First-principles data

Compound	Space group	Method	Density [g/cm³]	Energy above competing phases [meV/atom]	Cohesive energy [eV/atom]	States at Fermi level [per eV per atom]
Ni11In2Te4	Amm2	r2SCAN+rVV10	8.60	9	4.22	0.53